Calculated properties

We ran r²SCAN on MgCdSn2As4(100) surface (space group I-4) and found that its E_surf is 0.66 J/m2.
We ran r²SCAN on YRh2(11-21) surface (space group P63/mmc) and found that its E_surf is 1.97 J/m2.